Computed values

compound  space group  case  method  remark  result
BePd2  I4/mmm  -  r2SCAN + spin-orbit coupling  not checked against measurements  aa component of the squared intraband plasma frequency, (ħω_p,aa)² 53.7 eV²; (ħω_p,c)² 42.8 eV²
gas-phase dissociation InMe2(NHMe)⁺ → InMe2⁺ + NHMe  -  -  ωB97M-V//ωB97X-D3(BJ)  not checked against measurements  dissociation energy at 0 K 1.39 eV
gaseous MgCp(NHMe)⁺  -  doublet, cation of: (cyclopentadienyl)(methylamido)magnesium  ωB97X-D3(BJ)  -  zero-point vibrational energy (ZPVE) 3.733 eV
Ag at the Σ11 (332)[1-10] symmetric tilt grain boundary in fcc Cu  -  substituting for Cu, 3.34 solute atoms per nm²  LAK + Landauer transport  the same calculation in r2SCAN missed its lab check on pure metals' clean boundaries; may not be converged  increase in resistance-area product over the clean boundary 0.015 fΩ m²; areal resistance 0.202 fΩ m²; mean reflection coefficient for electrons 18.4 %; area-normalised Landauer conductance, G/A 0.9142 ×10¹⁵ S/m²